Simulation summary

| Crystal | Space group | System | Theory | Result |
|---|---|---|---|---|
| Zr13Lu3C14 | Pm-3m | H_i center | r2SCAN | binding energy of a single interstitial H atom 1.40 eV; partial atomic volume of a single added H atom -1.1 Å3; change in total magnetic moment of the cell on adding one H atom 0.00 μB |
| B1 LaS | - | (100) face | r2SCAN | surface energy 0.64 J m-2 |